Computed values

DFT-r2SCAN run on ScV2B6 (P6/mmm) finished: DOS within ~0.4 eV of EF = 0.308 states/eV per atom
optB88-vdW run on Pd2AuSnSb (P3m1), point defect Ga_Sn, 1 out of 6 (remark: doubtful: it includes the strain energy of another functional's geometry) finished: substitutional energy = -0.67 eV
DFT-HSE06 run on Nd2Fe2O3Se2 (I4/mmm) finished: magnetic moment = 1.56 Bohr magnetons per atom
LDA (VWN) run on Sc2IrNi3 (R-3m) finished: DOS within ~0.4 eV of EF = 0.900 states/eV per atom
DFT-r2SCAN run on Pb2Sn2SeTe3 (Cmmm) finished: atomic volume = 32.4 Å3/atom
DFT-r2SCAN run on Y4HfN5 (I4/m) finished: length of lattice vector a = 7.600 Å, lattice constant c = 4.808 Å, crystallographic density Dx = 7.225 g/cm³, mean NN distance = 2.336 Å, min. internuclear distance = 2.273 Å
r²SCAN+D3(BJ) run on lutetium oxyselenide (P6_3/mmc) finished: theoretical band gap = 2.49 eV
DFT-r2SCAN run on Zr7As4 (P-1), neutral point defect V_Zr (site 3 of 8), Zr-rich limit, 44-atom supercell finished: E_f = 2.40 eV
DFT-HSE06 run on caesium hexafluorobromate (11-20) (R-3m), slab thickness = 8.6 Å finished: theoretical band gap = 4.66 eV
DFT-HSE06 run on delta3-molybdenum mononitride, point defect Li_Mo (site 1 of 2), 1 out of 16 finished: DOS within ~0.4 eV of EF = 0.293 states/eV per atom
DFT-r2SCAN run on Ti2NbZn (P4/mmm), neutral point defect V_Nb, vs. pure elements, 32 atoms/cell finished: E_f = 2.04 eV
DFT (LDA) run on W2MoS4Te2 (Cm), nanosheet, thickness of 2 layers finished: mh* (harmonic average over directions) = 2.174 m_0
DFT-r2SCAN run on Pd13Ag3 (Amm2), neutral point defect V_Pd (site 4 of 7), 32-atom simulation cell finished: DOS within ~0.4 eV of EF = 1.261 states/eV per atom
DFT-r2SCAN run on Sc2MnGe2 (P4/mbm), point defect Mo_Mn, 1 out of 6 (remark: not the ground state) finished: DOS within ~0.4 eV of EF = 0.563 states/eV per atom, spin polarisation in the vicinity of the Fermi level = -2.02 %, net spin magnetic moment per cell = 17.14 μB, largest on-site spin moment = 3.948 μB
DFT-PBEsol run on LaYInGa (P4mm) finished: DOS within ~0.2 eV of EF = 0.628 states/eV per atom, average electron speed at the Fermi level = 3.459 10⁵ m/s, arithmetic mean of the Voigt and Reuss shear moduli = 28.70 GPa, modulus of elasticity (Hill average) = 74.55 GPa, C11 = 78.98 GPa, C12 = 51.68 GPa
MACE-MPA-0 (machine-learned potential) run on Hf2Ti2Al3 (Cmmm), point defect Sc_Hf, 1 out of 8 finished: substitutional energy = 0.13 eV
MS1 run on BaPt2Al2 (P4/nmm) (remark: doubtful: it includes the strain energy of another functional's geometry) finished: formation energy per atom = -0.91 eV/atom
DFT-r2SCAN run on In2Ga2PAs3 (Pm), neutral point defect V_In (next to 3 As and 1 P), vs. pure elements, 32 atoms/cell finished: E_f = 3.78 eV
DFT (LDA) run on V5RuGa2 (P-4m2), point defect Nb_V (site 1 of 2), 1 out of 20 (remark: doubtful: it includes the strain energy of another functional's geometry) finished: substitutional energy = 0.46 eV
DFT-HSE06 run on PtN2O2 (R-3m), point defect Ni_Pt, 1 out of 7 finished: theoretical gap between the highest occupied and lowest unoccupied levels = 2.046 eV
SevenNet-l3i5 (machine-learned potential) run on Ti2B (C2/m) finished: bulk modulus = 149 GPa
PET-OMAD-S (machine-learned potential) run on Mg2CdHgTe4 (P3m1) finished: bulk modulus = 38 GPa
DFT-r2SCAN run on Mn4C (Pm-3m), point defect Si_C, 1 out of 7 finished: length of lattice vector a = 4.087 Å, average distance from the dopant site to its 6 nearest neighbors = 2.310 Å, relative change in volume per atom = 11.94 %
EAM (force field) run on MoFePtNi (I-4m2) (remark: without LO-TO splitting) finished: maximum zone-center phonon frequency (no LO-TO splitting) = 248 1/cm
optB88-vdW run on Zr2Nb (P4/nmm), (100) surface, 8.3 Å film finished: theoretical band gap = 0.00 eV
DFT-r2SCAN run on CrPd2Au6 (C2/m), (001) surface, 6.1 Å film (remark: not the ground state) finished: theoretical band gap = 0.00 eV
DFT-PBEsol run on LiCuZnHfS4 (P222) finished: mean nearest-neighbour (NN) distance of lithium for a coordination number of 4 = 2.372 Å
DFT-PBEsol run on RbKPtTe2 (Imm2), neutral point defect V_Rb, vs. pure elements, 40 atoms/cell finished: E_f = 2.18 eV
DFT-PBEsol run on HoRu2Ge2 (100) (I4/mmm), slab thickness = 8.4 Å finished: mean NN distance = 2.541 Å, extent of the slab's atomic coordinates along the surface normal = 6.518 Å, min. internuclear distance = 2.386 Å
DFT-PBEsol run on Mo2TaNbAs6 (Cm) finished: formation energy per atom = -0.36 eV/atom
DFT-HSE06 run on MoSi2O6 (C2/c), neutral point defect Cu_i, vs. pure elements, 36 atoms/cell (remark: doubtful: it includes the strain energy of another functional's geometry) finished: E_f = 0.76 eV
DFT-PBEsol run on titanium orthosilicate, slab cut parallel to the (010) plane, about 9 Å thick, orientation given in the ordered crystal's axes, with selenium in place of the outermost oxygen finished: work function = 5.06 eV